Calculated properties

1. rhombohedral Pb2AlPaO6 (R3, No. 146): r2SCAN meta-GGA magnetic moment 0.0 μB per atom
2. tetragonal K2Pt3Ge4 (I4/mmm, No. 139): r2SCAN+rVV10 formation energy -0.3 eV per atom
3. RbGa3O5 (Pna21), interstitial H: r2SCAN, against HSE06's band edges defect's donor level, below the conduction-band bottom 0.11 eV, defect's acceptor level, above the valence-band top 3.87 eV, defect's deepest level, from the nearer band edge 0.11 eV, formation energy of interstitial H⁺ at the valence-band top, from H2 gas -2.49 eV
4. (100)-oriented monoclinic ordered Cs2LiGa0.75Al0.25As2 surface (C2, No. 5): HSE06, as a correction to r2SCAN+rVV10 ionisation energy by HSE06 1.57 eV, electron affinity by HSE06 at the most stable face -0.24 eV
5. trigonal Pm8Al3N6 (P-3m1, No. 164): r2SCAN meta-GGA volume 19 Å³ per atom
6. (21-1)-oriented monoclinic TiTaVCo3Sn2Bi surface (Cm, No. 8), non-spin-polarized: DFT (PBEsol) (remark: may be polar) surface energy 2.1 J/m²
7. orthorhombic YbIrGaGe (Pnma, No. 62): r2SCAN meta-GGA (remark: the magnetic order is undecided) magnetic moment 0.0 μB per atom
8. RbTaV2O8 (P2/c): r2SCAN+rVV10 bulk modulus 86 GPa